Q: What does r²SCAN give for C4 Mo1 Ta1 Ti2 [I-4m2]?
A: The density is 8.40 g/cm³, the energy above competing phases is 58 meV/atom, the cohesive energy is 7.39 eV/atom and the states at Fermi level is 0.29 per eV per atom.

Measurements on TaGe2 (P6222) find a density of 11.392 g/cm³ (CrSi2 type, X-ray density).
Q: What does r2SCAN+rVV10 give for C40 tantalum digermanide?
A: The density is 11.36 g/cm³, the energy above competing phases is -2 meV/atom, the cohesive energy is 5.73 eV/atom and the states at Fermi level is 0.39 per eV per atom.

Q: What does r2SCAN+rVV10 give for Li4CaAs2 [R-3m]?
A: The density is 2.91 g/cm³, the energy above competing phases is 7 meV/atom and the cohesive energy is 3.11 eV/atom.

Q: What does r²SCAN give for A15 V3Ge [Pm-3n]?
A: The density is 7.05 g/cm³, the energy above competing phases is -71 meV/atom, the cohesive energy is 4.86 eV/atom and the states at Fermi level is 1.31 per eV per atom.

Q: What does r²SCAN give for Ge1 In2 Mg1 N4 [I-42m]?
A: The density is 5.84 g/cm³, the energy above competing phases is 40 meV/atom and the cohesive energy is 4.06 eV/atom.

When TiNiGe (NiTiSi type, Pnma) is measured, the density is 7.11 g/cm³ (293 K, X-ray density, X-ray diffraction).
Task: estimate the r2SCAN+rVV10 result for half-Heusler TiNiGe [F-43m].
Answer: density 6.77 g/cm³, energy above competing phases -132 meV/atom and cohesive energy 5.38 eV/atom

When V2O5 (rhombic, Pmmn) is measured, the density is 3.357 g/cm³ (291 K).
Task: estimate the r2SCAN+D4 result for V2O5 [P4/n].
Answer: density 3.51 g/cm³ and energy above competing phases -67 meV/atom

Q: What does r2SCAN+rVV10 give for NaRhSi [P4/nmm]?
A: The density is 4.59 g/cm³, the cohesive energy is 4.50 eV/atom and the states at Fermi level is 0.177 per eV per atom.